Calculated properties

Q: What does r²SCAN+rVV10 give for a C atom (in a molecule with no bond to the surface; bonded to 3 H and O) of intact adsorbed MeOH on amorphous Si3N4 with areal densities of 4.3 × 10¹⁴ NH2/cm² and 4.3 × 10¹⁴ NH/cm² (coverage 0.86 per nm²) (remark: one small patch, and a learned potential made the glass; the surface is metastable, as it has a lower form)?
A: The minimum bond distance r_min(C–H) is 1.09 Å, the longest C–H bond is 1.10 Å, the length of the C–O bond is 1.42 Å and the vertical offset Δz from the highest non-H atom of the pre-adsorption surface is 0.7 Å.

Q: What does LDA on r²SCAN+rVV10 geometries give for Pb substituting for Ba at the 180° domain wall on (100) in tetragonal BaTiO3 (with a and b clamped to SrTiO3, charge 0, defect at (0, 0, 0) of the non-polar parent's cell, one defect per 65 Å² of wall) (remark: not checked against measurements; the defect partly reverses its neighbours)?
A: The trapping energy of the defect at the domain wall, positive if attractive is 0.000 eV and the energy difference between the two domains (absolute value) is 0.000 eV.

Q: What does harmonic transition-state theory on r²SCAN+rVV10//rev-vdW-DF2 give for the reaction SiF2I2* → SiF2I* + I* on Ni/Si-terminated NiSi(010) (axes b < a < c) (remark: the same calculation in rev-vdW-DF2 missed its lab check on barriers)?
A: The log10 of the forward rate coefficient in s⁻¹ at 200 °C is 11.1, the log10 of the forward rate coefficient in s⁻¹ at 300 °C is 11.3, the log10 of the forward rate coefficient in s⁻¹ at 400 °C is 11.5, the log10 of the reverse rate coefficient in s⁻¹ per surface site at 300 °C, for unit coverages of the reacting species is -3.3 and the log10 of the reaction probability per gas-surface collision at 300 °C is -0.3.

Task: estimate the CCSD(T)//ωB97X-D3(BJ) result for the gas-phase oxidative addition CuCp + HCl → CuHCpCl (remark: the same calculation in ωB97M-V missed its lab check on transition metals' reaction enthalpies; a large T1 diagnostic; a species has a lower, rearranged form; the path may end in a higher isomer of the product; a species is a high-lying triplet, not what would really form).
Answer: enthalpy of reaction at 298 K 108.3 kJ mol⁻¹

Q: What does r²SCAN give for F bound to the Ta vacancy in trigonal tantalum hemicarbide (Ta2C) (space group P-3m1) (F next to 3 Ta)?
A: The Bader charge on F is -0.81 e and the fluorine atomic volume V from Bader partitioning is 10.4 Å3.

Task: estimate the GGA-PBEsol result for antipolar orthorhombic (Pbca) Hf0.5Zr0.5O2 with K on 6.25% of the cation sites and compensating vacancies on 4.69% of the O sites (stress-free, one quasi-random Hf15Zr15K2O61 cell) (remark: not checked against measurements; a more distorted form of the stress-free polar phase is lower).
Answer: total energy relative to the ferroelectric orthorhombic phase (Pca21) -24.7 meV per formula unit

Q: What does r²SCAN ΔSCF give for a Ga atom (neighbours O at 1.93, 1.96, 1.96, 2.01 and 2.23 Å; H at 1.64 Å; nearest metal Ga at 2.90 Å; 1.64 Å from the defect) at interstitial H (charge -1; as H on metal; nearest metals Ga at 1.6 Å, Ga at 2.0 Å, Ga at 2.7 Å, Ga at 2.9 Å and Ga at 2.9 Å) in amorphous Ga2O3 (a-Ga2O3) (remark: not checked against measurements; a learned potential made the glass; usually not the lowest form at this charge; without the cell's charged background, about 0.2 eV higher per unit of positive charge)?
A: The ΔEB(Ga 2p) with respect to the pristine-film Ga average is -0.58 eV.

Q: What does RPBE ΔSCF on r²SCAN+rVV10 geometries give for a Cl atom (bonded to Ta of the surface) of the adsorbed product of the step MoO2Cl2 → MoO2Cl* + Cl* on clean cubic TaN(100) in a distorted geometry (coverage 0.65 per nm²) (remark: its lab check passed, but had no case like this; the thin slab distorts; the surface is metastable, as it has a lower form; the program warned about the relaxation's electronic state; the slab is probably too thin, so it may be 0.4 eV off; the product may have lower forms)?
A: The binding energy of the Cl 2p3/2 photoemission line (zero at the Fermi level, calibrated using one measured line) is 198.28 eV.

Task: estimate the transition-state theory on r²SCAN+rVV10 result for a single Hf atom adsorbed on Rh(100) (remark: this method missed its lab check on barriers; the program warned about an electronic state; the prefactor is assumed, and may be tenfold off).
Answer: exchange frequency per pathway with a surface atom at 25 °C 7.8e-13 s⁻¹, exchange frequency per pathway with a surface atom at 100 °C 6.1e-08 s⁻¹, exchange frequency per pathway with a surface atom at 250 °C 0.023 s⁻¹ and exchange frequency per pathway with a surface atom at 400 °C 28 s⁻¹

Task: estimate the rev-vdW-DF2//r²SCAN+rVV10 result for Br-substituted SrO-terminated tetragonal SrTiO3(001), initially bare, with 5.0 O per nm² each swapped for 2 Br (1.21 nm² cell) (remark: a rebuilt layer, which a real surface needn't reach).
Answer: ΔE_vac vs. the unmodified surface (referenced to the potential deep in the slab) 2.14 eV

Task: estimate the r²SCAN result for interstitial chlorine diffusion in hexagonal pentatitanium trisilicide (Ti5Si3) (space group P63/mcm) (at the highest saddle for diffusion in three dimensions, Cl next to 6 Ti and 2 Si, host Si displaced off the lattice sites).
Answer: ħω_min of the three Cl normal modes (frozen host) 28 meV, ħω_2 of Cl in the frozen host (ω1 ≤ ω2 ≤ ω3) 34 meV and energy of the highest of the three local vibrational modes of Cl in a frozen host lattice 42 meV

Q: What does r²SCAN give for Ni interstitial in a-Nb2O5 (charge +2, Fermi level at mid-gap, mean over cells' lowest sites) (remark: not checked against measurements; a learned potential made the glass)?
A: The insertion energy relative to bulk Ni is -1.51 eV and the solution energy relative to an isolated Ni atom is -6.10 eV.

Q: What does r²SCAN+rVV10 give for a short-circuited TaC(111)/Hf0.5Zr0.5O2(001)/TaC(111) capacitor with a polar Pca2_1 film and Ta-terminated electrodes (8 cation planes thick, ordered alloy, rock-salt TaC strained to fit the film, abrupt single-domain model, polarization counted from cubic fluorite, polarized from bottom to top, with one O moved from the film's outermost layer into the electrode at the top interface, one per 79 Å², neutral cell, planes counted from the interface that the polarization points away from) (remark: not checked against measurements; an electrode reconstructed; the defect may be spread over several sites)?
A: The out-of-plane polar off-centering of cations relative to anions in cation plane 2 is 0.29 Å, the out-of-plane polar off-centering of cations relative to anions in cation plane 3 is 0.30 Å, the out-of-plane polar off-centering of cations relative to anions in cation plane 4 is 0.31 Å, the out-of-plane polar off-centering of cations relative to anions in cation plane 5 is 0.31 Å, the out-of-plane polar off-centering of cations relative to anions in cation plane 6 is 0.31 Å and the out-of-plane polar off-centering of cations relative to anions in cation plane 7 is 0.30 Å.

Task: estimate the HSE result for a regular Ge-Ge bond decorated with 2 H near the Ge(001)/GeO2 interface (1.1 Å into the Ge from interface 1) (remark: one site in one model; shallow levels aren't counted; the passivant doesn't stay bonded at the defect; its depth differs with its charge).
Answer: stable charge state at the Ge VBM 2 e and thermodynamically stable charge state for EF at the Ge CBM 0.00 e

Task: estimate the LDA on r²SCAN+rVV10 geometries result for a freestanding (001)-oriented Hf0.5Zr0.5O2 thin film 6 cation layers thick, cut from the ferroelectric orthorhombic Pca2_1 phase (polar axis c, Hf and Zr in alternate planes, with 1 × (NH2⁻ added on the positive face and H⁺ added on the negative face) per 26 Å² cell) (remark: not checked against measurements; rough, as the bare film leaves this phase).
Answer: NH3 adsorption energy per pair of charges placed on the faces, relative to the clean slab (negative if exothermic) -0.845 eV

Task: estimate the r²SCAN ΔSCF on r²SCAN+rVV10 geometries result for a Cl atom (in Cl4Ta; bonded to Ta, and to Mo of the surface) of reacted TaCl5 (split into Cl4Ta (on Mo and O) and Cl (on Mo)) on Mo(110) surface with a 1/2 ML (2×1) oxygen overlayer in threefold sites (coverage 0.89 per nm²) (remark: not checked against measurements; other products may be lower).
Answer: ΔEB(Cl 2p3/2) + Φ(adsorbate-free surface), relative to the average over 5 Cl bonded to Ta in gaseous TaCl5 -1.93 eV, initial-state part of the Cl 2p3/2 shift (relative to Cl bonded to Ta in gaseous TaCl5, a mean over 5 such atoms, after adding the adsorbate-free surface's work function) 0.38 eV and final-state (screening) part of the Cl 2p3/2 shift (relative to Cl bonded to Ta in gaseous TaCl5, a mean over 5 such atoms, after adding the adsorbate-free surface's work function) -2.31 eV

Task: estimate the r²SCAN+rVV10 result for a free-standing (-111) film of 6 cation layers cut from monoclinic (P21/c) Hf0.5Zr0.5O2 (Hf and Zr in alternate planes, 2×1 cell, bare, doped with 2 Y for Hf and 1 O vacancy per 88 Å² cell, dopants in the outermost cation layer) (remark: this method missed its lab check).
Answer: dopant segregation energy E_seg referenced to the film's middle layers (negative when segregation is favoured) -1.234 eV per Y

Task: estimate the GGA-PBEsol result for the band of the N-C stretch of CH2 bonded to C and N (mixed with the C-C stretch of CH3 bonded to C; wag of NH2 bonded to Hf and Si; the lower in wavenumber of 2 such; one mode per cell) at the reacting site after the step N-H* + Hf(NEtMe)4 → N-Hf(NEtMe)3* + HNEtMe on NH2/H-terminated Si(100)-(2×1) (one of each per dimer, all NH2 on the same side of the dimer row) (1.2 nm² cell) (remark: not checked against measurements; the product may have lower forms; rough, from few k-points).
Answer: in-plane IR intensity per cell (x + y) 59 km/mol

Task: estimate the rev-vdW-DF2 result for Al(dmap)(CH3) adsorbed on Al/Ni-terminated NiAl(110) precovered with 3.2 Al(CH3) per nm² (0.94 nm² cell, dmap: 1-dimethylamino-2-propoxide).
Answer: shortest adsorbate-to-substrate Al–Ni bond distance 2.40 Å, shortest bond from adsorbate Al to surface Al 2.88 Å, shortest adsorbate-to-substrate O–Al bond distance 1.95 Å, d_Al–C of the adsorbed species 1.99 Å, C-C bond length of the adsorbed species 1.52 Å and d_Al–O of the adsorbed species 1.87 Å

Q: What does r²SCAN give for an O atom (bonded to 1 Ga and 3 Zn at 1.88 to 2.13 Å) in amorphous Ga-Zn-O with Ga:Zn = 1:1 (defect-free, quenched sample 3) (remark: such values missed their lab check; a learned potential made the glass)?
A: The electric quadrupole coupling constant C_Q of the O-17 nucleus is -1.71 MHz and the asymmetry parameter η of the electric field gradient tensor is 0.85.

Q: What does HSE06 on r²SCAN+rVV10 geometries give for antipolar orthorhombic Pbca ZrO2 with a tin cation fraction of 6.25% (clamped to the polar phase's (001) plane at -2% biaxial strain, in its own lowest orientation, one quasi-random Zr30Sn2O64 cell) (remark: not checked against measurements)?
A: The energy difference from the polar Pca2_1 film, E − E_film(Pca2_1) is -27.8 meV per formula unit.

Task: estimate the RPBE result for Pd at the coincidence interface of Mo(110) with TiN(001) (one solute atom per 0.84 nm², matched at 12:10 surface cells, rotated by 26.2°, TiN strained by -1.9% and -4.1%) (remark: not checked against measurements; an idealized interface, with no sites tried inside the TiN).
Answer: solute segregation energy to the lowest-energy site from a substitutional site in bulk Mo (negative if bound) -1.22 eV

Task: estimate the r²SCAN result for 4H-SiC (P63mc) with Sb on 0.781% of the C sites (3.8×10²⁰ cm⁻³) (periodic array of neutral dopants, site beside 4 Si (hexagonal), at the undoped r2SCAN lattice, site symmetry 3m, no spin-orbit coupling) (remark: not checked against measurements; another form is close in energy, and other methods may prefer it).
Answer: Fermi level relative to the conduction band minimum in the rigid-band model of the undoped host with the same number of electrons 0.212 eV and Fermi-level density of states N(EF) for the same number of electrons in rigid host bands 4e+21 per eV per cm³

Task: estimate the PW6B95-D3(BJ)//ωB97X-D3(BJ) result for the pre-reactive complex of the abstraction MoBr4 + SiCl3 → MoBr3 + SiBrCl3 in the gas phase (quartet) (remark: not checked against measurements).
Answer: relative enthalpy ΔH at 298 K (isolated reactants taken as zero) -61.4 kJ mol⁻¹

Q: What does HSE06 on r²SCAN geometries give for a Ga atom (bonded to 4 O at 1.82 to 1.88 Å) (the higher in coupling of 2 such) in amorphous 1:4:1 indium-gallium-zinc oxide (defect-free, quenched sample 5) (remark: such values missed their lab check; a learned potential made the glass)?
A: The ⁷¹Ga C_Q is 11.3 MHz.

Q: What does r²SCAN+rVV10 give for a ferroelectric Pca2_1 ZrO2(111) film sandwiched between Ru(0001) electrodes under short-circuit conditions (6 cation planes thick, hcp Ru strained to fit the film, abrupt single-domain model, polarization counted from cubic fluorite, with 1/2 O removed for each outermost cation at its top interface, polarized away from the top interface, at the interface that the polarization points away from) (remark: not checked against measurements)?
A: The O(film)–Ru(electrode) contacts per unit interface area is 6.6 per nm², the smallest interatomic separation between film-side O and electrode-side Ru is 2.07 Å, the average length of interfacial contacts between O atoms of the film and Ru atoms of the electrode is 2.19 Å, the Zr(film)–Ru(electrode) contacts per unit interface area is 35.0 per nm², the smallest interatomic separation between film-side Zr and electrode-side Ru is 2.76 Å and the average length of interfacial contacts between Zr atoms of the film and Ru atoms of the electrode is 3.25 Å.

Task: estimate the LDA on r²SCAN+rVV10 geometries result for a shorted capacitor of tetragonal (P4mm) PbTiO3 (001) on SrO-ended SrRuO3(001) and under Pd(001) (17 cation planes thick, ending in TiO2, cubic perovskite SrRuO3 and fcc Pd strained to fit the film, abrupt single-domain model, polarized toward the top interface) (remark: not checked against measurements; sensitive to spin; a band edge is near the Fermi level in r2SCAN+rVV10, so carriers may spill into the film).
Answer: internal electric field along the film normal (positive along the polarization) -3.6 MV/cm

Task: estimate the r²SCAN+rVV10 result for Sc-substituted Pbca HfO2 (antipolar orthorhombic), Sc/(all cations) = 6.25%, compensating O vacancy site fraction = 1.56% (clamped to the polar phase's (001) plane at +1% biaxial strain, in its own lowest orientation, one quasi-random Hf30Sc2O63 cell) (remark: not checked against measurements).
Answer: energy difference from the polar Pca2_1 film, E − E_film(Pca2_1) -20.0 meV per formula unit

Task: estimate the HSE result for N interstitial near the SiO2/Si3N4 interface (1.2 Å into the amorphous SiO2 from interface 1, bonded to 1 N at charge +3, bonded to 3 Si at charge -3, Fermi level at the VBM of amorphous Si3N4, against N2 molecules) (remark: one site in one model; includes a wider rearrangement of the stack; the defect moves or rebonds away from this site; not checked against measurements).
Answer: formation energy (q = -2) 8.00 eV

Q: What does optB86b-vdW give for a bilayer of GaSe-type GaInS2 (S-In-Ga-S from the bottom) on HfSe2 in AbC AbbA stacking (sites lettered from the bottom, anions in capitals, strained to a common lattice) (remark: not checked against measurements)?
A: The theoretical energy band gap is 0.47 eV.

Task: estimate the RPBE ΔSCF on r²SCAN+rVV10 geometries result for an N atom (bonded to 2 C and Ti; N-C 1.45 to 1.46 Å, N-Ti 1.91 Å) of intact adsorbed Ti(NMe2)4 on adsorbate-free Cu(111) (coverage 0.67 per nm²) (remark: not checked against measurements).
Answer: N 1s binding energy shift with respect to N bound to 2 C and one Ti in gas-phase TDMAT (work function of the adsorbate-free surface added) 0.02 eV

Task: estimate the HSE result for a hafnium–vacancy defect pair (Hf(La)–V(La)) in hexagonal lanthana (space group P-3m1) (charge +1, spin 1/2, about C1 symmetry, nucleus: O with 1 O at 1.33 Å and 5 La at 2.75 to 2.95 Å, 1.33 Å from the atom with the most spin) (remark: a lower, rearranged state exists).
Answer: ¹⁷O principal hyperfine coupling constant (smallest in magnitude) 32.8 MHz, principal component of A(¹⁷O) with the second-largest magnitude 37.3 MHz, ¹⁷O HFC principal value Aii (greatest in magnitude) -171 MHz and core contribution to the ¹⁷O Fermi contact term 55.9 MHz